Calculated properties

ordered EuZn2Si1.5Ge0.5 (space group Amm2) was studied in DFT-PBEsol, where its density equals 6.739 g/cm³, its mean distance to the nearest neighbour equals 2.573 Å, its lattice constant a equals 5.886 Å, its lattice constant b equals 5.890 Å, its lattice constant c equals 10.27 Å and its mean distance from Si to its 5 nearest neighbours equals 2.460 Å. Within HSE06+D3(BJ), PtV2Se6 (space group C2/m) is found to have a magnetic moment of 0.27 μB/atom. Within r²SCAN+D3(BJ), CaThBr6 (space group Pmma) is found to have a lattice constant a of 9.089 Å, a lattice constant b of 4.204 Å and a lattice constant c of 12.24 Å. Neutral Vac_K (9-fold site) in K7NbAs4 (space group Pmn21) (24-atom cell, from the pure elements) was studied in DFT-HSE06 (remark: doubtful: it includes the strain energy of another functional's geometry), where its formation energy equals 1.01 eV. Neutral Sb_i in Ga3As2Sb (space group R3) (24-atom cell, from the pure elements) was studied in PET-OMat-S (machine-learned potential), where its formation energy equals 3.00 eV. Within vdW-DF-cx, a (100)-oriented ordered Hg0.2Zn0.8S0.6Se0.4 surface (space group Imm2) (7.9 Å film) is found to have a surface energy of 0.57 J/m2. Neutral W_Mo in W5Mo2 (space group R-3m) (28-atom cell) was studied in DFT-PBEsol, where its density of states within about 0.4 eV of the Fermi level equals 0.523 states/eV per atom. Within DFT (LDA), the (010) surface of ZrTiMo2C4 (space group C2/m) (4.6 Å film) (remark: doubtful: it includes the strain energy of another functional's geometry) is found to have a surface energy of 3.46 J/m2. Within DFT-r2SCAN, VCo2Ge (space group I4/mmm) is found to have a magnetic moment of 0.75 μB/atom. Within HSE06+D3(BJ), a free-standing 2D crystal of Hf2Zr2SnS10 (space group C2/m) (1 layer) is found to have an electron effective mass of 0.44 m_e. In_Cd (site 1 of 3) in ordered CdS0.6Se0.4 (space group C2) (1 in 15) was studied in DFT-PBEsol, where its substitution energy equals 0.74 eV. Within DFT (LDA), Zr3Ti2NbN6 (space group P3m1) is found to have a density of states within about 0.4 eV of the Fermi level of 0.395 states/eV per atom. Within DFT-r2SCAN, Nb substituting for Ta in GaTaO4 (space group I41md) (1 in 8) is found to have a lattice constant a of 6.560 Å, a lattice constant c of 6.051 Å, a mean distance from the doped site to its 6 nearest neighbours of 1.991 Å and a change in volume per atom of 0.027 %. WVS3Te (space group P3m1) was studied in rVV10, where its density of states within about 0.4 eV of the Fermi level equals 0.323 states/eV per atom, its spin polarisation near the Fermi level equals -32.26 % and its largest spin moment on one atom equals 0.771 μB. Pb_Ga in PuGa3 (space group P63/mmc) (1 in 18) was studied in DFT (LDA) (remark: not the ground state), where its density of states within about 0.4 eV of the Fermi level equals 1.806 states/eV per atom, its spin polarisation near the Fermi level equals 76.90 % and its net spin moment of the cell equals 31.84 μB. Neutral Vac_B (site 2 of 6) in Na3B20 (space group Cmmm) (46-atom cell, B-rich) was studied in DFT-HSE06 (remark: doubtful: it includes the strain energy of another functional's geometry), where its formation energy equals 3.90 eV. Within SevenNet-0 (machine-learned potential), neutral Nb_Fe (site 2 of 3) in Ta2NbFe9 (space group R-3m) (36-atom cell, from the pure elements) is found to have a formation energy of 0.51 eV. Within PBEsol+DMFT, Sb_Co in Heusler MnCo2Ge (1 in 16) is found to have a largest lasting moment of a d shell in the paramagnet of 3.439 μB and a largest instantaneous moment of a d shell of 3.612 μB. Within r²SCAN+SOC, neutral Pd_i in LaPdGa (space group P-6m2) (36-atom cell, from the pure elements) (remark: doubtful: it includes the strain energy of another functional's geometry) is found to have a formation energy of 0.20 eV. Within DFT-PBEsol, Ta2Nb2AsP7 (space group P1) is found to have a formation energy of -0.76 eV/atom. As2SSe2 (space group C2/m) was studied in PBE0, where its onset of strong absorption (10 per μm) equals 1.826 eV, its reflectance at 589 nm equals 53.51 %, its refractive index at 589 nm equals 6.242, its extinction coefficient at 589 nm equals 1.120, its refractive index at 193 nm equals 0.517 and its extinction coefficient at 193 nm equals 2.512. In experiments on As2SSe2 (amorphous), the refractive index is 2.7 (at 1550 nm). Neutral Vac_O (site 5 of 8) in ordered Mg0.625Zn0.375O (space group Pm) (32-atom cell) was studied in mTASK (remark: doubtful), where its theoretical widest gap near the Fermi level equals 1.935 eV. Neutral Vac_O (site 2 of 3) in a sheet of arsenic(III) oxide (20-atom cell) was studied in HSE12, where its ionization potential equals 6.02 eV. Within r²SCAN+SOC, neutral Vac_C in Ti3GaC (space group Pm-3m) (40-atom cell, from the pure elements) is found to have a formation energy of 2.52 eV.